| crystal | space group | case | method | remark | strain energy [meV atom⁻¹] |
|---|---|---|---|---|---|
| hexagonal ordered InSe0.5S0.5 | P-6m2, #187 | (0001) plane strained biaxially by +1.5% | r2SCAN+D4 | doubtful: it includes the strain energy of another functional's geometry | 3.820 |